TiSiC2 (P63mc), at 20 GPa by r²SCAN -> volume 10.7 Å³ per atom